| formula | symmetry | case | functional | remark | result |
|---|---|---|---|---|---|
| zirconium molybdate | P-3m1, trigonal | substitutional Cu impurity at the Mo site (Cu_Mo), 16.7% Cu-doped | r2SCAN+D3(BJ) | - | net spin moment of the cell 5 μB; largest spin moment on one atom 1.321 μB |
| Al4InN2P3(11-20) surface | R3m, rhombohedral | 3.6 Å slab | r²SCAN | - | ionization energy 5.74 eV |
| Bi3S4 | R-3m | sheet, 1 layer | r²SCAN | doubtful: it includes the strain energy of another functional's geometry | formation energy -0.30 eV/atom |
| AlIn2Se3 | P1 | sheet, 1 layer | rev-vdW-DF2 | - | hole mass (harmonic mean over directions) 2.909 m_e |
| Ag3Ba2In6 | P-62m, hexagonal | - | PET-OMAD-S (machine-learned potential) | - | lowest optical phonon at the zone centre (negative if imaginary) 43.82 cm⁻¹ |
| Cd3SeTe2 | Cc, monoclinic | substitutional P impurity at the Se site (P_Se), on 1 of 6 sublattice sites | PET-OMat-S (machine-learned potential) | - | substitution energy 1.43 eV |
| alpha-IrV | - | - | HSE06 | - | density of states within about 0.2 eV of the Fermi level 0.161 states/eV per atom; mean Fermi velocity 5.188 10⁵ m/s |
| TlCuTiTe3 | P21/m | - | PBEsol+DMFT | - | largest lasting moment of a d shell in the paramagnet 0.106 μB; largest instantaneous moment of a d shell 1.563 μB |
| Ba2SnZn(1 1 0) surface | Fm-3m, cubic | 8.7 Å slab | PBEsol | - | surface energy 0.52 J/m2 |
| TaTiW | P3m1, trigonal | substitutional Hf impurity at the Ta site (Hf_Ta), on 1 of 9 sublattice sites | HSE06 | - | substitution energy 0.67 eV |
| CuIn4 | C2/m | neutral C interstitial, 30-atom cell, In-rich | HSE06 | doubtful: it includes the strain energy of another functional's geometry | formation energy 3.08 eV |
| Ti3VC2N2 | Cm | - | PBEsol | - | lowest optical phonon at the zone centre (negative if imaginary) 201.2 cm⁻¹ |
| AlSe8V4 | F-43m, cubic | - | HSE06 | - | density of states within about 0.4 eV of the Fermi level 0.220 states/eV per atom; spin polarisation near the Fermi level 60.12 %; largest spin moment on one atom 1.493 μB |
| AgCa4Pd3Zn2 | C2, monoclinic | - | r2SCAN+SOC | doubtful: it includes the strain energy of another functional's geometry | formation energy -0.59 eV/atom |
| Hf2MoPt | Fm-3m | Zr substituting for Hf, 25% Zr | revTPSS | - | density of states within about 0.4 eV of the Fermi level 0.442 states/eV per atom |
| CoFe2Pd3(1 1 0) surface | P4/mmm, tetragonal | 7.5 Å slab | v2-sregTM | - | work function 4.65 eV |
| HgPb2Se3SnTe | Pm, monoclinic | - | r²SCAN | doubtful: the cell and its end members may not have kept one structure | energy of mixing from Pb2HgSnTe4 and Pb2HgSnSe4 in the P2/m structure -4.371 meV/atom |
| CoCu2Pt2 | R-3m, rhombohedral | - | PBEsol | - | lowest optical phonon at the zone centre (negative if imaginary) 57.33 cm⁻¹ |
| CoRh4 | C2/m, monoclinic | - | SevenNet-l3i5 (machine-learned potential) | - | volume 13.6 Å³/atom |
| IrMo3RuW3 | R3, rhombohedral | - | r²SCAN | - | density of states within about 0.4 eV of the Fermi level 0.961 states/eV per atom |
| CoRuScZr(1 1 0) surface | P4mm, tetragonal | 9.0 Å slab | PBEsol | - | net magnetic moment 0.00 μB/atom |
| BaLaTi2O5 | P4/mmm | Hf substituting for Ba, 1 in 4 | r²SCAN | - | substitution energy 4.34 eV |
| AsCuZn(1 1 0) surface | F-43m, cubic | 4.1 Å slab | LDA | - | electron affinity 3.73 eV |
| potassium manganese fluoride | - | (100) thin film, film thickness ~9 Å | HSE12 | not the ground state | electron affinity 1.68 eV |